| Compound | Symmetry | Case | Theory | Remark | Result |
|---|---|---|---|---|---|
| monoclinic P21/c HfO₂ doped with 6.25% Te on the cation sites | - | zero stress, one Hf₃₀Te₂O₆₄ special quasirandom structure (SQS) | r2SCAN+rVV10 | not checked against measurements | relative energy with respect to the ferroelectric Pca2_1 phase -44.7 meV per formula unit |
| surface reaction C₂H₅_ads → CH₃CH_ads + H_ads on single-crystal Mo(111) | - | - | harmonic transition-state theory on optB88-vdW//rev-vdW-DF2 | the same calculation in rev-vdW-DF2 missed its lab check on barriers | log10 k_fwd (s⁻¹) at 200 °C 6.3; log10 k_fwd (s⁻¹) at 300 °C 7.5; log10 k_fwd (s⁻¹) at 400 °C 8.4; log₁₀(k_−1/s⁻¹), reverse step, per site with θ = 1 for each reacting adsorbate, T = 300 °C 5.8 |
| HNMe2 adsorbed on amorphous Si2N2O with 1.7 NH2, 3.4 OH and 3.4 NH per nm² | - | intact molecule, surface coverage 0.85 nm^-2 | RPBE-D3//r2SCAN+rVV10 | not checked against measurements; one small patch, and a learned potential made the glass; the surface is metastable, as it has a lower form | E_slab+ads − E_slab − E_ads,free -0.74 eV |
| a single Ru adatom on Cu(111) with Ga in a quarter of its top layer | - | - | transition-state theory on PBEsol with r2SCAN+rVV10's prefactor | not checked against measurements; the added element's arrangement is assumed | k_hop per path along the easiest direction (T = 25 °C) 2.5e+10 s⁻¹; k_hop per path along the easiest direction (T = 100 °C) 6e+10 s⁻¹ |
| Me-amd overlayer on the mixed Al/Ni-terminated (110) face of NiAl | - | 1.64 nm² cell, Me-amd: N,N'-dimethylacetamidinate | rev-vdW-DF2 | - | WF at 0.6 per nm² 4.04 eV; adsorbate Bader charge, averaged over the adlayer, at 0.6 adsorbates/nm² -0.88 e; WF at 1.2 per nm² 3.49 eV; adsorbate Bader charge, averaged over the adlayer, at 1.2 adsorbates/nm² -0.91 e; WF at 1.8 per nm² 3.06 eV; adsorbate Bader charge, averaged over the adlayer, at 1.8 adsorbates/nm² -0.93 e |
| normal-density amorphous SiO₂ generated by bond switching | - | reaction Si-O + NH3 → Si-NH2 + H-O of one molecule with one Si-O bond, for one representative 1.62 Å Si–O bond, attacked Si coordinated by 4 O, leaving O by 2 Si, Si–O–Si angle 157° | transition-state theory on r2SCAN+rVV10 | not checked against measurements; the glass is a bond-switching model; no tunnelling or back reaction | lg A at 900 °C (prefactor A in s⁻¹, incl. ZPVE contribution) 12.2 |
| substitutional W at a site 2.4 Å below the Al(111) surface | - | - | r2SCAN+rVV10 on rescaled rev-vdW-DF2 geometries | the same calculation in rev-vdW-DF2 missed its lab check on pure metals | substitutional formation energy E_form (W supplied by solid tungsten, Al removed to solid aluminum) -0.08 eV; energy of the impurity at this site relative to the same kind of site 4.7 Å deep (negative means more stable here) 0.38 eV |
| the reaction CH3NC(CH2)NCH2* → CH3NCCH2* + CH2N* on Si-terminated MnP-type RhSi(011) (axes b < a < c) | - | - | r2SCAN+rVV10//rev-vdW-DF2 | not checked against measurements | ΔE of reaction with adsorbates at infinite separation 0.05 eV |
| SiO₂ on (110)-oriented Si₀.₇₅Ge₀.₂₅ strained to match the silicon lattice | - | mean line of the regular Si atoms inside the amorphous SiO2 in a stack | HSE06 ΔSCF | one small model of the interface; the frozen core made Si's shifts 12% too large in test molecules; includes this model's interface dipole | ΔBE(Si 2p) vs. the Si₀.₇₅Ge₀.₂₅ interior mean 3.91 eV |
| Cl atom transfer from adsorbed SiCl₂OCH₃ to the Si-terminated TaSi₂(10-12) surface, leaving SiClOCH₃* | - | - | RPBE//rev-vdW-DF2 | the surface itself rearranges | activation energy (E_a) relative to the adsorbed reactant state 0.78 eV |
| intermediate in the aqueous oxidation of the Si-H bond of Si(OH)F2-H by HO2⁻ | - | 3 further explicit waters, etchant at 1 mol/L, multistep oxidation; at this point: adduct | ωB97M-V/SMD//B3LYP-D4 | - | Wiberg bond index of the Si–H bond to the leaving group 0.79; intrinsic atomic orbital (IAO) charge on the Si center 1.72 e; IAO partial charge of the leaving hydrogen atom -0.27 e |
| single H₂S molecule on suspended graphene with one H-terminated nanopore (one six-atom ring missing, one H on each of 6 rim atoms) | - | at the maximum of the minimum-energy path through the sheet | r2SCAN+rVV10 | - | ω_max of the guest (harmonic, fixed sheet) 2671 cm⁻¹; guest harmonic frequency ω (mode 2 in descending order, sheet held rigid) 2652 cm⁻¹; guest harmonic frequency ω (mode 3 in descending order, sheet held stationary) 1162 cm⁻¹; 4th highest harmonic wavenumber of the guest species (membrane atoms fixed) 560 cm⁻¹; 5th highest harmonic wavenumber of the guest species (membrane atoms fixed) 522 cm⁻¹; 6th highest harmonic wavenumber of the guest species (membrane atoms fixed) 351 cm⁻¹ |
| gas-phase transition structure for abstraction by H from BBr₃, forming BBr₂ and HBr | - | doublet reaction channel | ωB97X-D3(BJ) | - | breaking B–Br bond length 1.99 Å; Mayer bond order of the breaking B–Br bond 1.08; forming H–Br bond length 1.54 Å; Mayer bond order of the incipient H···Br bond 0.70 |
| H-terminated Si(110) except at the reaction site | - | reaction Si2H6(g) → SiH3* + SiH3* (dissociative adsorption) at two bonded surface atoms (bare Si and bare Si), periodic surface cell, 1.25 nm² | transition-state theory on r2SCAN+rVV10 | this method missed its lab check on barriers | log10(k/s⁻¹) from the adsorbed state at 800 °C 10.9; log10(k/s⁻¹) from the adsorbed state at 1000 °C 11.1 |
| a Ge dangling bond (backed by three Ge) near the interface of GeO2 on Ge(001) | - | 1.5 Å into the Ge from interface 2, total charge +1, reaction: Ge-H + H in a bond of the channel → bare Ge + H2 | r²SCAN | one path at one site in one model; an end point may not be fully relaxed; more than one step, with one saddle converged; not checked against measurements | activation energy of the forward reaction 0.71 eV |
| the hcp Ru(0001) / 7 atomic planes of hcp Ti(0001) / hcp Ru(0001) junction | - | listed from the bottom up, matched at 16:13:16 surface cells, strained by up to 1.5%, each crystal's close-packed rows turned from the last one's by 14° then 14° | r²SCAN | this method missed its lab check; an idealized interface | adhesion energy of the Ti/upper Ru interface 5.03 J/m^2 |
| gaseous Rh(OH)2 | - | name: dihydroxorhodium | CCSD(T)//ωB97X-D3(BJ) | not checked against measurements; a ground state's spin is unsure | adiabatic ionization energy 9.01 eV |
| cyclo[CCH₂CH₂CCHCH₂CH₂CH]* + O* → cyclo[CCCH₂CH₂CCHCH₂CH₂]* + OH* on Ir(211) | - | - | harmonic transition-state theory on optB88-vdW//rev-vdW-DF2 | the same calculation in rev-vdW-DF2 missed its lab check on barriers; a much lower path may exist | log10 of the forward rate constant in s⁻¹ at 200 °C, per site at unit coverages -5.9; log10 of the forward rate constant in s⁻¹ at 300 °C, per site at unit coverages -2.6; log10 of the forward rate constant in s⁻¹ at 400 °C, per site at unit coverages -0.3; log₁₀(k_−1/s⁻¹), reverse step, per site with θ = 1 for each reacting adsorbate, T = 300 °C -7.5 |
| H⁻ + TaF₂⁺ ion-pair channel of gas-phase TaHF₂ under electron impact | - | - | ωB97M-V//ωB97X-D3(BJ) | not checked against measurements; a ground state's spin is unsure | thermochemical threshold at 0 K 10.47 eV |
| Mo at the [1-210](10-12) STGB in hcp Ru (tilt axis [1-210], boundary plane (10-12)) | - | 1 solute atom per 0.69 nm² | RPBE | the same calculation in r2SCAN missed its lab check | segregation energy at the most stable site, relative to a substitutional site in bulk Ru (negative = favorable segregation) -0.23 eV |
| β-Si3N4(0001) with 6.0 NH2 and 6.0 NH per nm² | - | band of the bend of NH bonded to two Si (the 2nd highest in wavenumber of 4 such; one mode per cell) at the reacting site after the step N-HfCl3* + NH3 → N-HfCl2(NH2)* + HCl (earlier: HfCl4 binds at N-H and loses Cl as HCl), 1.5 nm² cell | rev-vdW-DF2 | such values missed their lab check in r2SCAN+rVV10; the product may have lower forms | harmonic vibrational wavenumber ν̃ 1122 cm⁻¹ |
| isolated neutral Hg–Bi atom pair | - | lowest electronic state found, classical scattering, repulsive part of the potential, Bi projectile on a stationary Hg target, lab-frame energy | scalar-relativistic r2SCAN | not checked against measurements | stopping cross section due to elastic nuclear collisions at 204 eV 646 eV Å²; stopping cross section due to elastic nuclear collisions at 613 eV 1300 eV Å²; stopping cross section due to elastic nuclear collisions at 2042 eV 2570 eV Å²; stopping cross section due to elastic nuclear collisions at 6125 eV 4420 eV Å² |
| amorphous InGaZnO4 | - | In atom (neighbours O at 2.12, 2.12, 2.13, 2.14 and 2.22 Å; nearest metal Zn at 3.12 Å; 5.06 Å from the defect) at an O vacancy holding one H (charge 0; as H on metal; the missing O was bonded to 2 In, 1 Ga and 1 Zn; nearest metals In at 1.9 Å, In at 2.1 Å, Zn at 2.2 Å, Ga at 3.3 Å and Ga at 3.4 Å) | LAK on r2SCAN geometries | a learned potential made the glass; it may ionize in a larger cell; this form is never the stable one in HSE06 | integrated s spin density within the atom's PAW sphere 0.003 electrons; p-orbital spin population in the atom's PAW sphere 0.000 electrons; d component of the site-projected spin magnetisation (PAW sphere) 0.000 electrons |
| 4H-SiC | P6₃mc | Gd_Si, 4H phase, silicon k position, q = -1, 1×10²⁶ defects/m³, no scattering by free electrons or holes | HSE06 (partly with r2SCAN force constants) + T-matrix and Boltzmann transport | the same calculation in r2SCAN missed its lab check on dopants that give free carriers; the defect's scattering is probably a little low; from a small supercell, whose images affect the defect strongly | mode-averaged phonon-defect scattering rate at ν = 2 THz 8.0 ns⁻¹; mode-averaged phonon-defect scattering rate at ν = 3 THz 1200 ns⁻¹; mode-averaged phonon-defect scattering rate at ν = 4 THz 110 ns⁻¹; mode-averaged phonon-defect scattering rate at ν = 6 THz 64 ns⁻¹; mode-averaged phonon-defect scattering rate at ν = 8 THz 92 ns⁻¹; mode-averaged phonon-defect scattering rate at ν = 12 THz 90 ns⁻¹ |